First-principles data

At the r²SCAN with HSE06 band edges level, an Er contact to InGaP2(001) (remark: this method failed a lab check: a barrier's change between two contacts on one III–V crystal; this method failed a lab check: a barrier's change between two nitrides or other such compounds on Si or Ge; 4f levels left out) shows an n-type Schottky barrier height of 0.417 eV and a p-type Schottky barrier height of 1.32 eV. At the r²SCAN+rVV10 with HSE06 band edges level, I4/mmm Gd2BiO2(001) on Pnma Sb2Se3(100) (remark: this method failed a lab check: a barrier's change between two metals on one substrate; 4f levels left out) shows an n-type Schottky barrier height of 1.15 eV and a p-type Schottky barrier height of 0.194 eV. At the r²SCAN+rVV10 with HSE06 band edges level, P-6m2 MoP(10-11) on P63/mmc Al5C3N(0001) (remark: this method failed a lab check: a barrier's change between two metals on one substrate) shows an n-type Schottky barrier height of 0.701 eV and a p-type Schottky barrier height of 1.60 eV. According to r²SCAN+rVV10 with HSE06 band edges, a cubic TiN(100) contact to hexagonal CaIn2P2(10-10), coincidence cell 2 (remark: this method failed a lab check: a barrier's change between two metals on one substrate) has an n-type Schottky barrier height of 1.30 eV and a p-type Schottky barrier height of -0.159 eV. According to r²SCAN+rVV10 with HSE06 band edges, a cubic TiN(100) contact to cubic Gd3Ga5O12(110) (remark: this method failed a lab check: a barrier's change between two metals on one substrate; 4f levels left out) has an n-type Schottky barrier height of 1.31 eV and a p-type Schottky barrier height of 3.89 eV. At the r²SCAN+rVV10 with HSE06 band edges level, a tetragonal NbAs(103) contact to tetragonal TeO2(110), coincidence cell 3 (remark: this method failed a lab check: a barrier's change between two metals on one substrate) shows an n-type Schottky barrier height of 1.90 eV and a p-type Schottky barrier height of 2.22 eV. At the r²SCAN+rVV10 with HSE06 band edges level, Pm-3m Sr3SnO(110) on Ama2 Sr2GeSe4(010) (remark: this method failed a lab check: a barrier's change between two metals on one substrate) shows an n-type Schottky barrier height of 1.16 eV and a p-type Schottky barrier height of 1.47 eV. At the r²SCAN+rVV10 with HSE06 band edges level, a hexagonal Cr2AlC(0001) contact to rhombohedral RbTmO2(10-14), coincidence cell 2 (remark: this method failed a lab check: a barrier's change between two metals on one substrate; 4f levels left out) shows an n-type Schottky barrier height of 1.45 eV and a p-type Schottky barrier height of 3.67 eV. At the r²SCAN with hybrid band edges level, amorphous Hf0.6Ti0.4O2 on GaN (remark: a learned potential made the glass; this method failed a lab check: barrier for electrons) shows a conduction band offset Ec(Hf0.6Ti0.4O2) − Ec(GaN) of 1.26 eV. At the r²SCAN+rVV10 with HSE06 band edges level, a Ru(0001) contact to single-layer WSSe (Se side down) (remark: this method failed a lab check: a barrier's change between two contacts, against spectra) shows an n-type Schottky barrier height of 0.986 eV and a p-type Schottky barrier height of 0.944 eV. At the r²SCAN with HSE06 band edges level, a Ca contact to Ge(001) shows an n-type Schottky barrier height of 0.227 eV and a p-type Schottky barrier height of 0.425 eV. According to r²SCAN+rVV10 with HSE06 band edges, a hexagonal Co(0001) contact to trigonal Ge2Sb2Te5(0001) (remark: this method failed a lab check: a barrier's change between two metals on one substrate) has an n-type Schottky barrier height of -0.104 eV and a p-type Schottky barrier height of 0.437 eV. At the r²SCAN+rVV10 with HSE06 band edges level, a CsCl-type PrCd(100) contact to tetragonal KN3(001) (remark: this method failed a lab check: a barrier's change between two metals on one substrate; 4f levels left out) shows an n-type Schottky barrier height of 2.12 eV and a p-type Schottky barrier height of 3.40 eV. At the r²SCAN+rVV10 with HSE06 band edges level, a tetragonal Hf5Te4(100) contact to ferroelectric orthorhombic ZrO2(100) (remark: this method failed a lab check: a barrier's change between two metals on one substrate) shows an n-type Schottky barrier height of 1.16 eV and a p-type Schottky barrier height of 4.34 eV. According to r²SCAN+rVV10 with HSE06 band edges, a fcc Rh(111) contact to rhombohedral KLaO2(0001), coincidence cell 2 (remark: this method failed a lab check: a barrier's change between two metals on one substrate) has an n-type Schottky barrier height of 4.44 eV and a p-type Schottky barrier height of 0.689 eV. According to r²SCAN with HSE06 band edges, TaN on ZnS(001) (remark: this method failed a lab check: a barrier's change between two contacts on one III–V crystal; this method failed a lab check: a barrier's change between two nitrides or other such compounds on Si or Ge) has an n-type Schottky barrier height of 1.46 eV and a p-type Schottky barrier height of 1.90 eV. According to r²SCAN+rVV10 with HSE06 band edges, the Hf-terminated orthorhombic perovskite-structured SrHfO3(101)/RuAl(110) interface has an n-type Schottky barrier height of 2.67 eV. According to r²SCAN+rVV10 with HSE06 band edges, the ZrO2(101) (tetragonal zirconia type)/Os(0001) interface has an n-type Schottky barrier height of 2.13 eV. According to r²SCAN+rVV10 with HSE06 band edges, a rock-salt TbAs(100) contact to hexagonal InGaO3(11-20) (remark: this method failed a lab check: a barrier's change between two metals on one substrate; 4f levels left out) has an n-type Schottky barrier height of 0.0738 eV and a p-type Schottky barrier height of 3.22 eV. At the r²SCAN+rVV10 with HSE06 band edges level, a hexagonal Pm(0001) contact to tetragonal Ca3BN3(110) (remark: this method failed a lab check: a barrier's change between two metals on one substrate; 4f levels left out) shows an n-type Schottky barrier height of -0.121 eV and a p-type Schottky barrier height of 1.41 eV. At the r²SCAN+rVV10 with HSE06 band edges level, P63/mmc Ti(0001) on Fd-3m C(111) (remark: this method failed a lab check: a barrier's change between two metals on one substrate) shows an n-type Schottky barrier height of 4.20 eV and a p-type Schottky barrier height of 1.10 eV. At the r²SCAN with HSE06 band edges level, a La contact to AlGaSb2(110) (remark: this method failed a lab check: a barrier's change between two contacts on one III–V crystal; this method failed a lab check: a barrier's change between two nitrides or other such compounds on Si or Ge) shows an n-type Schottky barrier height of 0.136 eV and a p-type Schottky barrier height of 0.712 eV. According to r²SCAN+rVV10 with HSE06 band edges, a rhombohedral PdCoO2(0001) contact to tetragonal FeF2(110) (remark: this method failed a lab check: a barrier's change between two metals on one substrate) has an n-type Schottky barrier height of 2.16 eV and a p-type Schottky barrier height of 1.55 eV. According to r²SCAN+rVV10 with HSE06 band edges, Im-3m Nb(100) on P63/mmc GaSe(0001), fit 2 (remark: this method failed a lab check: a barrier's change between two metals on one substrate) has an n-type Schottky barrier height of 1.38 eV and a p-type Schottky barrier height of 0.417 eV. At the r²SCAN with HSE06 band edges level, a Hf3Si2 contact to CdS(10-10) (remark: this method failed a lab check: a barrier's change between two contacts on one III–V crystal; this method failed a lab check: a barrier's change between two nitrides or other such compounds on Si or Ge) shows an n-type Schottky barrier height of -0.130 eV and a p-type Schottky barrier height of 2.29 eV. According to r²SCAN+rVV10 with HSE06 band edges, a TaN(100) contact to single-layer α-In2Se3 (octahedral In down) (remark: the sheet didn't stay whole; this method failed a lab check: a barrier's change between two contacts, against spectra) has an n-type Schottky barrier height of -0.290 eV and a p-type Schottky barrier height of 1.83 eV. According to r²SCAN with hybrid band edges, GaN covered by Hf0.5Si0.5O1.22N0.52 (remark: a learned potential made the glass; this method failed a lab check: barrier for electrons) has a conduction band offset Ec(Hf0.5Si0.5O1.22N0.52) − Ec(GaN) of 2.20 eV. At the r²SCAN+rVV10 with HSE06 band edges level, Cu(111) on Al2O3(100) (β-gallia structure) shows an n-type Schottky barrier height of 2.88 eV. In the lab, Cu on Al2O3 (amorphous) shows a Schottky barrier for electrons of 3.6 eV (ALD film on (100) Si, not crystallized, internal photoemission). According to r²SCAN+rVV10 with HSE06 band edges, a tetragonal Fe2B(001) contact to orthorhombic ZnSiN2(010) (remark: this method failed a lab check: a barrier's change between two metals on one substrate) has an n-type Schottky barrier height of 1.83 eV and a p-type Schottky barrier height of 3.05 eV. At the r²SCAN+rVV10 with HSE06 band edges level, a rhombohedral Pt2Te3(0001) contact to hexagonal MoSe2(0001) (remark: this method failed a lab check: a barrier's change between two metals on one substrate) shows an n-type Schottky barrier height of 0.633 eV and a p-type Schottky barrier height of 0.768 eV. According to r²SCAN+rVV10 with HSE06 band edges, a L12 VIr3(111) contact to rhombohedral Sr3P2O8(0001) (remark: this method failed a lab check: a barrier's change between two metals on one substrate) has an n-type Schottky barrier height of 3.65 eV and a p-type Schottky barrier height of 3.88 eV. According to r²SCAN+rVV10 with HSE06 band edges, a cubic FeCo(110) contact to orthorhombic BaZnOS(011) (remark: this method failed a lab check: a barrier's change between two metals on one substrate) has an n-type Schottky barrier height of 1.92 eV and a p-type Schottky barrier height of 1.46 eV.